DFT results

ZrV2Ga4 (space group I4/mmm) was studied in SevenNet-l3i5 (machine-learned potential), where its formation energy per atom equals -0.39 eV/atom.

Within N12, AlGaInSb₃ (space group P3m1) is found to have a formation energy per atom of -0.05 eV/atom.

Within r2SCAN, W₂Ge₃ (space group I4/mmm) is found to have a lattice parameter along the a axis of 3.253 angstrom, a cell parameter along the c axis of 14.30 angstrom, a mass per unit volume of 12.85 g/cm³ and an average nearest-neighbor distance of 2.679 angstrom.

Within r2SCAN+D3(BJ), Y5N4 (space group R-3m) is found to have a volume per atom of 16.6 Å³ per atom.

Zr₂VSe₅S (space group Cm) was studied in r2SCAN+D3(BJ), where its density of electronic states g(E) within roughly 0.4 eV on either side of the Fermi level equals 0.371 states/eV per atom, its spin polarisation of the electronic states near the Fermi level equals 71.96 %, its maximum zone-centre phonon frequency ω_max of the modelled cell equals 308.6 cm-1, its maximum local spin moment equals 1.395 Bohr magnetons and its mixing enthalpy with respect to P-31m VZr₂S₆ and P-31m VZr₂Se₆ equals 0.363 meV atom⁻¹.

Cd₃Hg₃SeTe₅ (space group P3m1) was studied in PET-MAD-S 1.6 (machine-learned potential), where its elastic modulus C44 equals 9.53 GPa, its νH equals 0.361, its vL (polycrystal) equals 2.883 km/s, its transverse sound velocity vt of the polycrystalline aggregate equals 1.344 km/s and its Debye temperature from elastic wave velocities equals 138.6 K.

Within r2SCAN, InAgAu₄ (space group C2/m) (-1.6% uniaxial strain parallel to [001]) (remark: without LO-TO splitting) is found to have a top zone-centre optical mode of 155 cm-1.

Within WC, V3TaRu2 (space group P4/mmm) is found to have a density of electronic states g(E) within roughly 0.2 eV on either side of the Fermi level of 1.197 states/eV per atom.

Within rev-vdW-DF2, GaBNAs (space group P-6m2) is found to have a lowest optical-branch frequency at the BZ center (negative for an imaginary mode) of 26.64 cm-1.

Within r2SCAN, HfTiOS (space group P63mc) is found to have a density of electronic states g(E) within roughly 0.2 eV on either side of the Fermi level of 0.443 states/eV per atom.

In₂CdGeSbAs₃ (space group Cm) (+1.5% strain along the [010] axis, no transverse cell relaxation) was studied in r2SCAN, where its average nearest-neighbor distance equals 2.561 angstrom, its distance from antimony to the closest atom in its first coordination shell equals 2.636 angstrom and its longest Sb–neighbour distance in the first coordination sphere equals 2.815 angstrom.

Within HSE06, Hf₂ScMgN (space group P4/mmm) is found to have a density of electronic states g(E) within roughly 0.2 eV on either side of the Fermi level of 0.376 states/eV per atom.

K3MoO3F3 (space group R3) was studied in r2SCAN (remark: without LO-TO splitting), where its top zone-centre optical mode equals 908 cm-1.

Within r2SCAN, Y₃CuN (space group Pm-3m) is found to have a formation energy per atom of -0.74 eV/atom.

Within PBEsol, Al₄P₃Sb (space group Amm2) (+2% strain along the [100] axis, no transverse cell relaxation) is found to have a strain energy of 3.693 meV atom⁻¹ and a longitudinal stress in uniaxial tension (+) or compression (−) of 2.617 GPa.

Within r2SCAN, PdMoGeSi (space group Pmn2₁) (remark: without LO-TO splitting) is found to have a top zone-centre optical mode of 379 cm-1.